| Compound | Space group | System | Functional | Remark | Classical hole capture barrier at charge -1 from the configuration coordinate diagram [eV] | Nonradiative hole capture barrier in the Marcus approximation, charge state -1 before capture [eV] |
|---|---|---|---|---|---|---|
| 4H-SiC | P6₃mc, #186 | Mg at the Si position next to a C interstitial, at the k site of Si, total magnetic moment 0 μ_B for q = 0 and 1 μ_B for q = -1 | HISS | such barriers missed their lab check, and real ones can be far lower | 1.76 | 0.55 |